Within r2SCAN+rVV10, Ca2MgAs2 (Cmc21) is found to have a Bader volume averaged over Ca sites of 15.0 Å^3, a Bader volume averaged over Mg sites of 6.8 Å^3 and a Bader volume averaged over As sites of 44.1 Å^3. CrPd14In (P4/mmm) was studied in r2SCAN, where its Bader volume averaged over Cr sites equals 10.8 Å^3, its Bader volume averaged over Pd sites equals 15.5 Å^3 and its Bader volume averaged over In sites equals 13.8 Å^3. La2ZrSe5 (Pnma) was studied in r2SCAN+rVV10, where its Bader volume averaged over La sites equals 20.9 Å^3, its Bader volume averaged over Zr sites equals 13.6 Å^3 and its Bader volume averaged over Se sites equals 28.6 Å^3. Within r2SCAN, Sc2MgAg (P4/mmm) is found to have a Bader volume averaged over Sc sites of 14.4 Å^3, a Bader volume averaged over Mg sites of 13.0 Å^3 and a Bader volume averaged over Ag sites of 37.4 Å^3. Ca3Ga4Ge2 (P-62m) was studied in r2SCAN, where its Bader volume averaged over Ca sites equals 14.0 Å^3, its Bader volume averaged over Ga sites equals 22.4 Å^3 and its Bader volume averaged over Ge sites equals 29.8 Å^3. FrNiBr3 (P6_3/mmc) was studied in r2SCAN+U+rVV10, where its Bader volume averaged over Fr sites equals 41.1 Å^3, its Bader volume averaged over Ni sites equals 11.0 Å^3 and its Bader volume averaged over Br sites equals 34.1 Å^3. V5Se2S2 (C2/m) was studied in r2SCAN, where its Bader volume averaged over V sites equals 11.3 Å^3, its Bader volume averaged over Se sites equals 25.6 Å^3 and its Bader volume averaged over S sites equals 21.9 Å^3. Within r2SCAN, Na2Pb(CO3)2 (R-3) is found to have a Bader volume averaged over Na sites of 8.4 Å^3, a Bader volume averaged over Pb sites of 23.0 Å^3, a Bader volume averaged over C sites of 3.3 Å^3 and a Bader volume averaged over O sites of 16.1 Å^3. Within r2SCAN, Pt2Cu3Ga8 (Cmmm) is found to have a Bader volume averaged over Pt sites of 23.0 Å^3, a Bader volume averaged over Cu sites of 13.7 Å^3 and a Bader volume averaged over Ga sites of 14.9 Å^3. Within r2SCAN, Y2Co2B2CN (P4mm) is found to have a Bader volume averaged over Y sites of 12.8 Å^3, a Bader volume averaged over Co sites of 11.8 Å^3, a Bader volume averaged over B sites of 6.7 Å^3, a Bader volume averaged over C sites of 15.8 Å^3 and a Bader volume averaged over N sites of 14.2 Å^3. Within r2SCAN, BaRhGa4 (Pmma) is found to have a Bader volume averaged over Ba sites of 27.4 Å^3, a Bader volume averaged over Rh sites of 20.7 Å^3 and a Bader volume averaged over Ga sites of 19.7 Å^3. Within r2SCAN+U, ZnScMo3O8 (Cc) is found to have a Bader volume averaged over Zn sites of 10.9 Å^3, a Bader volume averaged over Sc sites of 8.5 Å^3, a Bader volume averaged over Mo sites of 11.2 Å^3 and a Bader volume averaged over O sites of 13.1 Å^3.